According to PBEsol on rescaled r2SCAN geometries, an extra H atom in amorphous Ti37Al27C36 (mean over cells, without zero-point energy) (remark: not checked against measurements; a learned potential made the glass) has a solution energy per atom at the most stable site relative to H$_{2}$ gas of -0.55 eV.